Simulation summary

CaMoN₂ [P6₃/mmc] by r2SCAN meta-GGA -> bulk modulus 235 GPa
sulvanite-type copper tantalum telluride by r2SCAN+rVV10 -> bulk modulus 38 GPa
Na₆LiBa₂ [C2/m] by r2SCAN+rVV10 -> bulk modulus 9 GPa
MgCd₂S₃ [Cmc2₁] by r2SCAN meta-GGA -> bulk modulus 60 GPa
MgHg₂Se₃ [Imm2] by r2SCAN meta-GGA -> bulk modulus 49 GPa
Mg₂Nb₂O₇ [P2₁/c] by r2SCAN meta-GGA -> bulk modulus 74 GPa
Sr₃SbAs₂ [P6̄2m] by r2SCAN+rVV10 -> bulk modulus 41 GPa
La2Mn3ZnGe4 [P42/mcm] by r2SCAN meta-GGA -> bulk modulus 79 GPa
BiSc₇S₅ [Cmcm] by r2SCAN+rVV10 -> bulk modulus 98 GPa
L12 TiZn₃ [Pm3̄m], spin polarisation off by r2SCAN meta-GGA -> bulk modulus 113 GPa
ZnGaPS [P3m1] by r2SCAN meta-GGA -> bulk modulus 82 GPa
Zr₂Co₂Zn [P4/mbm] by r2SCAN meta-GGA -> bulk modulus 124 GPa
SrPt₅Si₂ [Immm] by r2SCAN meta-GGA -> bulk modulus 162 GPa
Ni5Ga6 [P-3m1] by r2SCAN meta-GGA -> bulk modulus 158 GPa
TaSb [P213] by r2SCAN meta-GGA -> bulk modulus 153 GPa
PbTi₃O₇ [P2₁/m] by r2SCAN+rVV10 -> bulk modulus 155 GPa
Y₃ReC₃ [Cmcm] by r2SCAN meta-GGA -> bulk modulus 129 GPa
LaCoSb₂ [P4/nmm] by r2SCAN meta-GGA -> bulk modulus 70 GPa
Ca2BiO2(AsO4) [Cmc21] by r2SCAN meta-GGA -> bulk modulus 71 GPa
Sn₃S₄ [C2/m] by r2SCAN+rVV10 -> bulk modulus 40 GPa
Ga₁₁O₁₅N [P1] by r2SCAN meta-GGA -> bulk modulus 198 GPa
PdAuSn₂ [P3̄m1] by r2SCAN meta-GGA -> bulk modulus 103 GPa
pyrite-type magnesium ditelluride by r2SCAN+rVV10 -> bulk modulus 44 GPa
KNi₂Si [Pmmn] by r2SCAN meta-GGA -> bulk modulus 43 GPa
K₂MgS₂ [Ibam] by r2SCAN meta-GGA -> bulk modulus 27 GPa
FeCrTeO₆ [P4̄2₁m] by r2SCAN+U -> bulk modulus 212 GPa
LaCr₂B₆ [Immm] by r2SCAN meta-GGA -> bulk modulus 195 GPa
PbIn₄Te₇ [Pmn2₁] by r2SCAN+rVV10 -> bulk modulus 17 GPa
MgNi₂Sb [P6₃/mmc] by r2SCAN meta-GGA -> bulk modulus 111 GPa
Sr₂V₃O₉ [Cc] by r2SCAN+rVV10 -> bulk modulus 95 GPa
MgZr3Zn4 [I4/mmm] by r2SCAN meta-GGA -> bulk modulus 101 GPa
Pd₇In₃ [C2/m] by r2SCAN meta-GGA -> bulk modulus 153 GPa